Computed values

## SnCa$_3$Se$_4$ in Cmmm, no. 65
PBEsol results
ΔE$_f$: -1.62 eV per atom

## Mg$_2$Rb$_2$AsSb in P4mm, no. 99
PBEsol results
CBM effective mass: 0.14 mₑ

## AuZrGe$_2$ in P4/nmm, no. 129
PBEsol results
electronic DOS in a window of about ±0.2 eV centered on the Fermi energy: 0.418 states/eV per atom
G$_H$: 59.17 GPa
Young's modulus (Voigt–Reuss–Hill average): 154.1 GPa
elastic stiffness c11: 194.3 GPa
elastic stiffness c12: 115.8 GPa
elastic stiffness c13: 93.15 GPa

## ThOHI in R$\bar{3}$m, no. 166
r²SCAN+D4 results
remark: without LO-TO splitting
highest phonon wavenumber at q = 0 (without LO–TO splitting): 1224 cm-1

## Si$_6$GeCSn$_4$ in C2, no. 5, +2.4% biaxial strain parallel to (001)
r²SCAN results
remark: without LO-TO splitting
highest phonon wavenumber at q = 0 (without LO–TO splitting): 542 cm-1

## IrNaRb$_2$Cl$_6$ in Fm$\bar{3}$m, no. 225
vdW-DF3-opt2 results
ΔE$_f$: -1.55 eV per atom

## InPtTi$_6$ in Pm$\bar{3}$, no. 200
r²SCAN results
electron-phonon coupling constant λ: 0.440
mean free path of electrons at 300 K: 2.800 nm

## Cd$_4$Au in I4/mmm, no. 139
SCAN+rVV10 results
average volume per atom: 19.8 A^3/atom

## Pd$_8$Nb$_3$Ta in C2/m, no. 12
PBEsol results
calculated band gap: 0.00 eV

## Zn$_3$SeTe$_2$ in I$\bar{4}$m2, no. 119
Stillinger-Weber (force field) results
average volume per atom: 26.5 A^3/atom

## CaS2 in Immm
PBEsol results
ΔE$_f$: -1.33 eV per atom

## gallium orthoniobate in I$\bar{4}$m2, no. 119
HSE06 results
calculated lowest direct band-gap energy E$_{dir}$: 3.471 eV